RPBE//r2SCAN+rVV10 run on clean Cu(111) surface, inhibitor layer of phenol (bound by phenol → C6H5O* + ½ H2), 1.48 nm² of surface per supercell (remark: r2SCAN+rVV10 missed its lab check on layers' densities and losses) finished: mean reaction energy of the molecules added between 0 and 0.7 per nm² = 1.32 eV, mean reaction energy of the molecules added between 0.7 and 1.3 per nm² = 1.41 eV, mean reaction energy of the molecules added between 1.3 and 2 per nm² = 1.35 eV, mean reaction energy of the molecules added between 2 and 2.7 per nm² = 0.80 eV, mean reaction energy of the molecules added between 2.7 and 3.4 per nm² = -0.42 eV, mean reaction energy of the molecules added between 3.4 and 4 per nm² = 1.90 eV